Calculated properties

Crystal, Symmetry, System, Functional, Remark, Result
wurtzite aluminium phosphide, "P63mc, No. 186", "(11-20) surface, 9.7 Å thick", WC, -, electron affinity χ 4.03 eV
Al3BN4, "P-42m, No. 111", "Be-for-Al substitution (Be_{Al}) (site 2 of 2), biaxial ε_∥ = +2.4% on (001), doping level 1/12", HSEsol, doubtful, total spin magnetic moment of the cell 0.250 Bohr magnetons; largest on-site spin moment 0.038 Bohr magnetons